CuAu-ordered GaAlAs2 in P-4m2, Na on Al's site, an ordered alloy
functional: r²SCAN
distance between Na and its nearest neighbor As in the -1 charge state: 2.64 Å
off-center distance of the Na dopant, charge state -1: 0.23 Å